Simulation summary

Formula, Symmetry, Case, Functional, Remark, Result, measured
Nb5Ni2, #139, on the lattice of Nb5Pd2, r²SCAN, -, "elastic stiffness constant C33 207.5 GPa; elastic stiffness constant C44 26.74 GPa; ν (Hill average) 0.384; speed of sound (longitudinal, polycrystalline) 4.776 km/s; transverse sound velocity v_t of the polycrystalline aggregate 2.072 km/s; θ_D^el 270.3 K", -
NbRu8, #139, -, GFN1-xTB (tight binding), -, mean atomic volume 14.3 Å³/atom, -
Ti5Tl3, #65, -, PET-OMat-S (machine-learned potential), without LO-TO splitting, maximum zone-center phonon frequency (no LO-TO splitting) 222 cm^-1, -
La2Bi, #139, -, r²SCAN, -, density of states within about 0.2 eV of the Fermi energy 1.243 states/eV per atom, -
RbUO3, #221, -, r²SCAN, -, magnetic moment per atom 0.20 μB/atom, -
C10H24P2O4, #12, -, RS-DDH, -, calculated min. direct gap 7.082 eV, -
C14H26PdO6, #2, -, PBEsol+SOC, doubtful, electron band mass 5.41 m0, -
cubic perovskite LaAlO3, -, -, GGA-PBEsol, -, mass density 6.622 g/cc; average nearest-neighbor distance 2.042 angstrom; cell parameter a 3.771 angstrom; average distance from the Al site to its 6 nearest neighbors 1.886 angstrom, "a = 3.778 Å (perovskite); LaAlO3 (pseudocubic perovskite, R-3c): density 6.51 g/cm³ (single crystal, 298 K)"
Zr3AlO, #63, -, HSE12, -, mean atomic volume 17.0 Å³/atom, -
Nb3Zr2W3, #71, on the lattice of Nb3V2W3, HSE, -, calculated band-gap energy 0.00 eV, -
Nb2SSeTe2, P3m1, P3m1 order with 27% unlike pairs, rev-vdW-DF2, -, density of states within about 0.4 eV of the Fermi energy 0.833 states/eV per atom; energy relative to the P3m1 ordering with 8% unlike pairs 8.871 meV atom⁻¹, -
Mn4Co5, #139, "+3.6% uniaxial strain along [100], other dimensions held", HSE, -, density of states within about 0.2 eV of the Fermi energy 0.238 states/eV per atom; spin polarisation of the electronic states near the Fermi level -13.51 %; maximum local spin moment 3.836 μ_B, -